First-principles data

According to r2SCAN, a free-standing wire, 0.87 nm across and running along [100], of cubic Ag (silver) (space group No. 225) (14 atoms per unit cell) has a mean bond-length relaxation (d<sub>relaxed</sub> − d<sub>ideal</sub>)/d<sub>ideal</sub> from the ideal cut of -1.6 % and a largest center-to-center distance between atoms across the nanowire of 7.1 Å.
According to r2SCAN with HSE06 band edges, substitutional Y in silicon-I (atoms exchanged with reservoirs of the pure elements) (remark: not converged with the cell's size; not checked against measurements) has a midgap formation energy of 2.40 eV and a defect charge state q (E<sub>F</sub> at midgap) of 0.00 e.
At the PBEsol level, Ga-site Er in rhombohedral ZnInGaO<sub>4</sub> (indium gallium zinc oxide) (space group No. 160) (ordered host, defect in charge state 0) shows an on-site spring constant k<sub>min</sub> of erbium in the most compliant direction of 18.3 eV/Å², an intermediate principal value of the onsite force-constant tensor Φ<sub>ii</sub> of the erbium atom of 23.1 eV/Å² and an on-site spring constant k<sub>max</sub> of erbium in the direction of greatest stiffness of 23.1 eV/Å².
According to r2SCAN, the Σ5 (310)[001] symmetric tilt grain boundary in rock-salt TiC (remark: not checked against measurements) has a grain boundary energy per unit area of 2.71 J/m^2 and an interface excess volume per area of 0.51 Å.
At the r2SCAN-D4/SMD//B3LYP-D4 level, neutral aqueous hydrolysis of SiH<sub>2</sub>F–GeH<sub>3</sub> (a cluster mimicking SiGe) at the Si–Ge bond (in neat water with 3 additional explicit waters, associative route) (remark: this method missed its lab check; in ωB97M-V/SMD it lies below a neighboring minimum, so is no barrier from that side) shows a Gibbs free energy of the first transition state (Si-O bond formation and 2 H transfers) relative to the separated reactants at 25 °C of 54.0 kJ/mol.
At the r2SCAN level, GaN (space group P63mc) (wurtzite structure, in shear on (10-11) along [-12-10], other stresses relaxed) shows a length of the most stretched Ga–N bond at 35% shear strain of 2.092 Å.
At the r2SCAN level, an Ag atom occupying an Hf site in amorphous Hf<sub>41</sub>Si<sub>11</sub>N<sub>48</sub> (mean of the per-site values) (remark: a learned potential made the glass) shows a q<sub>Bader</sub>(Ag) of 0.12 e, a Bader volume of Ag of 18.4 Å^3, a m_Ag of 0.0 μB and a nearest-neighbour distance from Ag of 2.33 Å.
According to PBEsol, monoclinic (P21/c) HfO2 with Sr on 6.25% of the cation sites and compensating vacancies on 3.12% of the O sites, with the dopants filling adjacent cation planes in turn, normal to the polar phase's c axis (stress-free, Hf30Sr2O62 cell) (remark: not checked against measurements) has a smallest of the three pseudocubic lattice parameters of 5.142 Å, a middle pseudocubic lattice parameter of 5.189 Å and a longest cell edge in the pseudocubic setting of 5.283 Å.
At the HSE06 ΔSCF on r2SCAN+rVV10 geometries level, a Mo atom (in C5MoO5; bonded to 5 C, and to 2 Ge of the surface) of reacted Mo(CO)6 (split into C5MoO5 (on Ge) and CO (on Ge)) on clean (100) surface of germanium with p(2×2) ordering of buckled dimers (areal coverage of 0.78 per square nanometer) (remark: not checked against measurements; other products may be lower; less sure for a transition metal in a compound) shows a core-level Mo 3d5/2 binding-energy shift (relative to Mo bonded to 6 C in gaseous hexacarbonylmolybdenum) of -1.69 eV.
According to r2SCAN, HfO<sub>2</sub>:Nd (Pca2₁, 6.25% cation-site substitution, 1.56% of O sites vacant for charge balance) (stress-free, Hf<sub>30</sub>Nd<sub>2</sub>O<sub>63</sub> SQS supercell, one configuration) (remark: not checked against measurements; 4f levels left out) has a computed E<sub>g</sub> (counting any defect levels) of 3.9 eV.
At the r2SCAN+rVV10//rev-vdW-DF2 level, the reaction Ru(CH2CHCH2)(CH2CHCH)(cod)* → Ru(CH2CHCH2)(cod)* + CH2CHCH* on Ru(0001) (cod: 1,5-cyclooctadiene) (remark: this method puts whole depositions too far uphill) shows an energy of reaction with all species adsorbed separately of -0.21 eV.
According to ωB97X-D3(BJ), the reactant complex of the gas-phase protolysis ScCp3 + HCOOH → Sc(HCOO)Cp2 + CpH (spin multiplicity 1) has a S<sub>rel</sub> (298 K, 1 bar, separated reactants as zero) of -155.9 J/(mol K) and a sum of Hirshfeld atomic charges Σq over the fragment from reactant 1 of -0.14 e.
According to r2SCAN on rescaled PBEsol geometries, a free-standing 0.98 nm diameter [2-1-10] nanowire of Co (space group P63/mmc) (18 atoms per repeat) (remark: a lower magnetic state may have been missed) has a maximum atomic magnetic moment of 1.97 μB, a minimum atomic magnetic moment m<sub>min</sub> (negative when opposite to the largest moment) of 1.74 μB and a signed sum of atomic magnetic moments in the 18-atom cell of 33.73 μB.
At the RPBE//r2SCAN+rVV10 level, the reaction O-H* + SiH4 → O-SiH3* + H2 (first ligand exchange) on α-cristobalite SiO<sub>2</sub>(101) surface with a single-silanol density of 4.9 nm⁻² (periodic surface cell, 1.63 nm²) (remark: not checked against measurements) shows a ΔE<sub>ads</sub> before reaction (negative if bound) of 0.12 eV, an overall reaction energy, from separated reactants to separated products of -0.53 eV, a reaction energy excluding product desorption (separated reactants to adsorbed products) of -0.59 eV and a ΔE<sub>des</sub> of the gaseous product of 0.05 eV.
According to r2SCAN, interstitial H in amorphous Ga-Zn oxide (Ga:Zn = 1:1) (Fermi level at the conduction band minimum, against ½H2) (remark: a learned potential made the glass; not checked against measurements; some of its traps are shallow in r2SCAN, and may ionise in a larger cell) has a site-to-site variation (standard deviation) of ΔH<sub>f</sub> for the defect with charge -1 of 0.29 eV.
At the PBEsol level, D019 WIr<sub>3</sub> (structure optimized with r2SCAN) shows a Sharvin conductance per unit area through the (0001) plane of 0.737 ×10¹⁵ S/m², a Sharvin conductance per unit area through the (10-10) plane of 0.652 ×10¹⁵ S/m², a Sharvin conductance per unit area through the (11-20) plane of 0.646 ×10¹⁵ S/m² and a Sharvin conductance per unit area through the (10-11) plane of 0.779 ×10¹⁵ S/m².
At the ωB97X-D3(BJ) level, gaseous GeMe(NMe2)⁻ (doublet, anion of: (dimethylamido)(methyl)germanium) shows a center-to-ligand Ge-C separation of 2.044 Å, an interatomic distance d(Ge-N) of 1.948 Å and a C–Ge–N valence angle of 96 degrees.
At the r2SCAN+rVV10 level, Hf<sub>0.5</sub>Zr<sub>0.5</sub>O<sub>2</sub>:Ga (12.5 cat%) in the monoclinic P21/c phase with compensating V_O on 3.12% of sites (film constrained in plane to the (001) net of the polar phase, biaxially strained by -2%, own lowest-energy orientation, alloy modeled by one Hf<sub>14</sub>Zr<sub>14</sub>Ga<sub>4</sub>O<sub>62</sub> SQS) shows a volume per cation site of 33.46 Å^3 and a mean biaxial stress (tension positive) of -6.8 GPa.
According to harmonic transition-state theory on rev-vdW-DF2, CH<sub>2</sub>OH* dissociation to HCHO* + H* over the hexagonal MoSi<sub>2</sub>(10-11) surface with Si termination (remark: this method missed its lab check on barriers) has a base-10 logarithm of the per-site reverse rate constant in s⁻¹ at 300 °C and unit coverages of 0.3.
According to rev-vdW-DF2, AlH3F adsorbed on Al/Rh-terminated RhAl(110) has a Bader charge on the adsorbate (net) of -0.09 e, a ΔΦ (after minus before adsorption) at one adsorbate per 1.01 nm² of 0.13 eV and a highest-frequency harmonic mode of the adsorbate of 1917 cm⁻¹.
At the HSE06 on r2SCAN geometries level, interstitial Zn in amorphous Al<sub>2</sub>SiO<sub>5</sub> (charge state +2, E<sub>F</sub> at midgap, averaged over the lowest-energy site of each cell) (remark: not checked against measurements; a learned potential made the glass) shows a dissolution energy with respect to a free Zn atom of -1.01 eV.
According to r2SCAN, interstitial F in non-crystalline In-Ga oxide of metal ratio In:Ga = 1:5 (charge state -1, fluoride ion, bond lengths F–Ga 1.95 Å and F–In 2.16 Å) (remark: a learned potential made the glass) has a highest harmonic frequency from a partial Hessian of the defect atoms only of 373 cm⁻¹ and a QTAIM charge of that F atom of -0.78 e.
At the r2SCAN+rVV10 level, the reaction N-H* + SiCl4 → N-SiCl3* + HCl (first ligand exchange) on β-Si<sub>3</sub>N<sub>4</sub>(0001) with mixed NH<sub>2</sub> (6.0 per nm²) and NH (6.0 per nm²) termination (periodic surface cell, 1.50 nm²) shows a new Si-N bond length in the product of 1.66 Å.
At the ωB97M-V/SMD//B3LYP-D4 level, the first transition state in the aqueous cleavage of the P-O bond of PH(O)(OCH2CH3)-OCH2CH3 by acid hydrolysis with H3O⁺ (3 further explicit waters, etchant at 1 mol/L, associative path; at this point: P-O forms) shows a Wiberg bond index of the P–O bond to the leaving group of 0.86, an IAO charge on the central P atom of 1.97 e, an IAO partial charge of the leaving oxygen atom of -0.69 e and a WBI of the forming P–O bond of 0.14.
According to HSE06 on r2SCAN geometries, an In atom (bonded to 6 O; 2.85 Å from the defect) at interstitial H (charge +1; as a hydroxyl; nearest metals In at 2.5 Å, In at 2.7 Å, In at 2.8 Å, In at 2.8 Å and In at 2.9 Å) in non-crystalline In-Zn oxide of metal composition In:Zn = 5:1 (remark: such values missed their lab check, which had only other elements; a learned potential made the glass) has a ¹¹⁵In quadrupolar coupling constant C_Q of -231 MHz.
At the B2GP-PLYP-D3(BJ)//ωB97X-D3(BJ) level, the gas-phase dissociative ionization e⁻ + SiMe3(OH) → SiMe2(OH)⁺ + CH3 + 2 e⁻ (remark: not checked against measurements) shows a minimum energy thermochemically required for the reaction at 0 K of 10.00 eV.
According to PBE0-D3(BJ)//ωB97X-D3(BJ), the reaction TiF<sub>2</sub>(NH<sub>3</sub>)(g) + e⁻ → TiF<sub>2</sub>⁺(g) + NH<sub>3</sub>(g) + 2e⁻ (remark: not checked against measurements) has a minimum energy thermochemically required for the reaction at 0 K of 9.13 eV.
According to CCSD(T)//ωB97X-D3(BJ), electron-impact cracking of CFBr<sub>2</sub>I gas to CFBr<sub>2</sub>⁺ + I + 2e⁻ has a minimum energy thermochemically required for the reaction at 0 K of 9.86 eV.
At the LAK on r2SCAN geometries level, Fd-3m Si with [In_Si] = 1.5×10²¹ cm⁻³ (3.12% of lattice sites) (neutral dopants in a periodic supercell, undoped r2SCAN lattice parameters, without SOC) (remark: the same calculation in HSE06 missed its lab check) shows a computed dopant-induced band-gap change ΔE<sub>g</sub> between host-derived band edges of -0.231 eV.
According to RPBE on r2SCAN geometries, shear displacement of 1/2[1-10] across the (111) slip plane in cubic Al<sub>3</sub>Sc (scandium trialuminide) (space group No. 221) (interplanar spacing at the slip plane 2.38 Å, 2% biaxial compressive strain in the slip plane) (remark: not checked against measurements) has an unstable SFE with both in-plane and out-of-plane relaxation of 607 mJ/m².
At the PBE0-D3(BJ)//ωB97X-D3(BJ) level, the F-loss channel forming PtOF⁻ in DEA to gaseous PtOF<sub>2</sub> (remark: not checked against measurements) shows a minimum energy thermochemically required for the reaction at 0 K of -0.87 eV.
At the HSE06 on r2SCAN geometries level, a Zn atom (bonded to 4 O; 2.52 Å from the defect) at interstitial H (charge -1; as a hydroxyl; nearest metals Zn at 2.5 Å, In at 2.6 Å, In at 2.6 Å, In at 3.0 Å and In at 3.3 Å) in amorphous multicomponent oxide with In, Ga and Zn cations in a mole ratio of 10:1:1 (remark: such values missed their lab check; a learned potential made the glass; it may ionize in a larger cell; metals trap two of the electrons, and in HSE06 such forms are almost never as stable as charge +1) shows a C_Q (e²qQ/h) of ⁶⁷Zn of 35.8 MHz.